DFT results

| compound | symmetry | case | method | computed direct band gap [eV] |
|---|---|---|---|---|
| Ga6 P5 Sb1(010) surface | Cm, monoclinic | 17.6 Å thin film | HISS | 1.597 |
| Ag2 Ge1 Mg1 S4 | I-4, tetragonal | - | HSE | 2.453 |
| LuTaO4 | C2/m | - | HSEsol+SOC | 5.916 |